DFT results

formula & symmetry & functional & result \\
\hline
sodalite-type WAl$_{6}$Ca$_{4}$O$_{16}$ & #217 & SCAN & ΔH$_{f}$ -3.21 eV per atom \\
B2 CoHf & #221 & AM05 & net magnetic moment μ 0.00 Bohr magnetons per atom \\
Bi$_{4}$Pd$_{3}$Ce$_{3}$ & #220 & SCAN & V/N 24.6 Å³ per atom \\
GdAlO3 perovskite & Pnma & vdW-DF3-opt2 & elastic stiffness constant C$_{33}$ 370 GPa; elastic stiffness constant C$_{44}$ 137 GPa; elastic stiffness constant C$_{66}$ 150 GPa \\